First-principles data

tetragonal HgBeTe₂ (I-42d, no. 122) by MPB, on r²SCAN+rVV10 with the gap of HSE06 -> short-wavelength limit of anomalous group-velocity dispersion in a waveguide 827 nm
tetragonal Zn₃BeTe₄ (I-42m, no. 121) by MPB, on r²SCAN with the gap of HSE06 -> short-wavelength limit of anomalous group-velocity dispersion in a waveguide 715 nm